DFT results

| Crystal | Symmetry | System | Theory | Remark | Result |
|---|---|---|---|---|---|
| C-type yttrium(III) oxide | - | $\mathrm{H_{i}}$-$\mathrm{H_{i}}$, charge -1, spin 1/2, about C3 symmetry, nucleus: H with 4 Y at 2.31 Å and 6 O at 2.54 to 2.59 Å, part of the defect, 4.17 Å from the atom with the most spin | r2SCAN on HSE06 geometries | this charge is never the stable one | ¹H Fermi contact coupling 0.42 MHz; ¹H dipolar hyperfine coupling T (A∥ = a$_{iso}$ + 2T) 0.84 MHz; site spin magnetisation (Voronoi-cell integration) 0.000 electrons |
| gallium monophosphide (GaP) | - | $\mathrm{v_{P}}$-$\mathrm{H_{i}}$, charge -1, spin 1/2, about Cs symmetry, nucleus: H with 1 Ga at 1.59 Å, part of the defect, 2.29 Å from the atom with the most spin | PBEsol on HSE06 geometries | - | ¹H Fermi contact coupling -7.91 MHz; ¹H dipolar hyperfine coupling T (A∥ = a$_{iso}$ + 2T) 6.83 MHz; site spin magnetisation (Voronoi-cell integration) 0.081 electrons |
| zircon (ZrSiO$_4$) | - | $\mathrm{v_{O}}$-$\mathrm{H_{i}}$, charge 0, spin 1/2, about Cs symmetry, nucleus: H with 1 Si at 1.47 Å and 1 Zr at 2.36 Å, part of the defect, 2.81 Å from the atom with the most spin | r2SCAN on HSE06 geometries | this charge is never the stable one | ¹H Fermi contact coupling -7.08 MHz; ¹H dipolar hyperfine coupling T (A∥ = a$_{iso}$ + 2T) 11.4 MHz; site spin magnetisation (Voronoi-cell integration) 0.140 electrons |
| hafnium zirconate (HfZrO$_4$) | Pc | $\mathrm{Y_{Zr}}$-$\mathrm{H_{i}}$, polar orthorhombic phase, Hf and Zr in alternate (001) planes, charge +1, spin 1/2, about C1 symmetry, nucleus: H with 1 O at 0.97 Å, 1 Hf at 2.43 Å, 1 Zr at 2.43 Å and 1 Y at 2.74 Å, part of the defect, 2.96 Å from the atom with the most spin | DD-PBE0 on HSE06 geometries | a lower, rearranged state exists | ¹H Fermi contact coupling -0.01 MHz; ¹H dipolar hyperfine coupling T (A∥ = a$_{iso}$ + 2T) 2.40 MHz; site spin magnetisation (Voronoi-cell integration) -0.002 electrons |
| alpha-aluminium oxide | - | $\mathrm{Ca_{Al}}$-$\mathrm{H_{i}}$, charge +2, spin 1, about C1 symmetry, nucleus: H with 1 O at 0.99 Å, part of the defect, 6.44 Å from the atom with the most spin | HSE06 | - | ¹H Fermi contact coupling 0.14 MHz; ¹H dipolar hyperfine coupling T (A∥ = a$_{iso}$ + 2T) 0.47 MHz; site spin magnetisation (Voronoi-cell integration) 0.000 electrons |
| C | Fd-3m | Be on C's site next to interstitial H, charge 0, spin 1/2, about Cs symmetry, nucleus: H with 1 C at 1.10 Å and 1 Be at 1.25 Å, part of the defect, 1.65 Å from the atom with the most spin | HSE06 | probably depends on the cell's size | ¹H Fermi contact coupling -26.9 MHz; ¹H dipolar hyperfine coupling T (A∥ = a$_{iso}$ + 2T) 15.9 MHz; site spin magnetisation (Voronoi-cell integration) 0.028 electrons; N$_s$↑ − N$_s$↓ in the atom's PAW sphere -0.006 electrons; integrated p spin density inside the atomic PAW sphere 0.008 electrons |
| gallium monoarsenide (GaAs) | - | $\mathrm{Ga_{As}}$-$\mathrm{H_{i}}$, charge 0, spin 1/2, about Cs symmetry, nucleus: H with 2 Ga at 1.66 to 1.69 Å, part of the defect, 1.69 Å from the atom with the most spin | PBEsol on HSE06 geometries | - | ¹H Fermi contact coupling -3.82 MHz; ¹H dipolar hyperfine coupling T (A∥ = a$_{iso}$ + 2T) 2.78 MHz; site spin magnetisation (Voronoi-cell integration) 0.037 electrons |
| ferroelectric orthorhombic hafnium dioxide | - | $\mathrm{Mg_{Hf}}$-$\mathrm{H_{i}}$, charge 0, spin 1/2, about C1 symmetry, nucleus: H with 1 O at 0.98 Å, 1 Mg at 2.16 Å and 1 Hf at 2.52 Å, part of the defect, 2.99 Å from the atom with the most spin | r2SCAN on HSE06 geometries | this charge is never the stable one; the electron may be partly the host's own | ¹H Fermi contact coupling -0.31 MHz; ¹H dipolar hyperfine coupling T (A∥ = a$_{iso}$ + 2T) 2.16 MHz; site spin magnetisation (Voronoi-cell integration) 0.000 electrons |
| zinc-blende SiGe | F-43m | $\mathrm{Ga_{Si}}$-$\mathrm{H_{i}}$, an ordered alloy, charge -1, spin 1/2, about Cs symmetry, nucleus: H with 1 Si at 1.58 Å and 1 Ge at 1.72 Å, part of the defect, 1.58 Å from the atom with the most spin | DD-PBE0 on HSE06 geometries | this charge is never the stable one; probably depends on the cell's size | ¹H Fermi contact coupling -23.2 MHz; ¹H dipolar hyperfine coupling T (A∥ = a$_{iso}$ + 2T) 6.91 MHz; site spin magnetisation (Voronoi-cell integration) 0.047 electrons |
| magnesium monoxide (MgO) | - | $\mathrm{F_{O}}$-$\mathrm{H_{i}}$, charge +1, spin 1/2, about C3v symmetry, nucleus: H with 4 Mg at 1.89 to 2.00 Å, 3 O at 1.92 to 1.93 Å and 1 F at 1.98 Å, part of the defect and with the most spin | DD-PBE0 on HSE06 geometries | this charge is never the stable one | ¹H Fermi contact coupling 1178 MHz; ¹H dipolar hyperfine coupling T (A∥ = a$_{iso}$ + 2T) 0.84 MHz; site spin magnetisation (Voronoi-cell integration) 0.525 electrons |
| anatase TiO2 | I41/amd | Mg on Ti's site next to interstitial H, charge 0, spin 1/2, about Cs symmetry, nucleus: H with 1 O at 0.97 Å, part of the defect, 4.58 Å from the atom with the most spin | PBEsol on HSE06 geometries | this charge is never the stable one | ¹H Fermi contact coupling -0.01 MHz; ¹H dipolar hyperfine coupling T (A∥ = a$_{iso}$ + 2T) 0.61 MHz; site spin magnetisation (Voronoi-cell integration) 0.000 electrons |
| aluminium nitride (AlN) | - | $\mathrm{Y_{Al}}$-$\mathrm{H_{i}}$, charge 0, spin 1/2, about Cs symmetry, nucleus: H with 2 Al at 2.00 Å, 4 N at 2.04 to 2.28 Å and 1 Y at 2.15 Å, part of the defect and with the most spin | DD-PBE0 on HSE06 geometries | this charge is never the stable one | ¹H Fermi contact coupling 1081 MHz; ¹H dipolar hyperfine coupling T (A∥ = a$_{iso}$ + 2T) 2.31 MHz; site spin magnetisation (Voronoi-cell integration) 0.529 electrons |